DFT results

Within HSE12, Sc2Ag2Cu2InGa (space group P-4m2, tetragonal) ((1,1) superlattice) is found to have a K0 of 99 GPa.

Within PET-OMat-S (machine-learned potential), TaAlSi (space group Pmn21) (2 + 2 superlattice) is found to have a K0 of 148 GPa.

Within PBEsol, germanium disulphide (space group I-42d, tetragonal) is found to have a K0 of 22 GPa. Experiment gives GeS2 (amorphous) a bulk modulus of 13.5 GPa.

rock-salt indium monoarsenide was studied in MACE-MPA-0 (machine-learned potential), where its K0 equals 63 GPa. As measured, it has a bulk modulus of 40.6 GPa (rock-salt, high-pressure phase, extrapolated to zero pressure, EDXD).

Within HSE06, AgAuIn4 (space group P-3m1, trigonal) ((2,2) superlattice) is found to have a K0 of 52 GPa.

Within PET-OMat-S (machine-learned potential), C11b Cr2Al is found to have a K0 of 106 GPa.

Within HSE06, ordered Mo0.5W0.5Al5 (space group P312, trigonal) ((1,1) superlattice) is found to have a K0 of 134 GPa.

Within SevenNet-0 (machine-learned potential), NiPtGe4 (space group P21212) (2 + 2 superlattice) (remark: doubtful: it relaxed to a cell whose proportions differ from the given one's by over 8%) is found to have a K0 of 100 GPa.

MnWP2 (space group P63/mmc) was studied in PET-OMat-S (machine-learned potential), where its K0 equals 166 GPa.

CrMoP2 (space group P-3m1, trigonal) ((1,1) superlattice) was studied in MACE-MPA-0 (machine-learned potential), where its K0 equals 199 GPa.

Within PET-OMAD-S (machine-learned potential), BaPt2Ag2Au (space group Cccm, orthorhombic) is found to have a K0 of 104 GPa.

Within PET-MAD-S 1.6 (machine-learned potential), NaPoS2 (space group I41/amd, tetragonal) is found to have a K0 of 49 GPa.

Within SevenNet-0 (machine-learned potential), ZrTi2NiSi4 (space group Pm, monoclinic) is found to have a K0 of 124 GPa.

Within EAM (force field), TaPd2Ni (space group I4/mmm, tetragonal) (remark: doubtful: it relaxed to a cell whose proportions differ from the given one's by over 8%) is found to have a K0 of 212 GPa.

ordered Ba0.5Sr0.5O (space group P-3m1, trigonal) ((2,2) superlattice) was studied in PBEsol, where its K0 equals 82 GPa.

Within MACE-MPA-0 (machine-learned potential), Hf4Co2NiPt (space group Pm, monoclinic) ((1,1) superlattice) is found to have a K0 of 156 GPa.